DFT results

We ran WC on Al5P4Sb in R3m (+1.5% uniaxial strain along [0001]) and found that its density of states N(E) averaged over approximately EF ± 0.2 eV is 0.049 states/eV per atom.
We ran vdW-DF-C09 on LiVC2O6 in R-3 and found that its net magnetic moment μ is 0.2 Bohr magnetons per atom.
We ran DFT-PBEsol on Pd2Si3 in P63/mmc and found that its lowest optical-branch frequency at the BZ center (negative for an imaginary mode) is 16.77 cm^-1.
We ran HISS on CH7P7O4 in Pc (-1% biaxial strain parallel to (100)) and found that its calculated direct band gap is 2.714 eV.
We ran DFT (r2SCAN) on KGdSSe in R3m and found that its net magnetic moment μ is 1.8 Bohr magnetons per atom.
We ran SevenNet-0 (machine-learned potential) on ScTaC2 in Pmmn (-3% uniaxial strain along [100], other dimensions held) and found that its total energy per atom referenced to zero strain is 13.82 meV/atom and its uniaxial stress (+ tensile, − compressive) is -12.18 GPa.
We ran DFT-PBEsol on Co3CuNi4 in Cm (-1.5% biaxial strain in the (001) plane) and found that its average volume per atom is 10 A^3/atom.
We ran DFT (LDA) on CsRbLi2Cd2Te4 in C222 and found that its hole effective mass mh* harmonically averaged over directions is 0.343 m_0.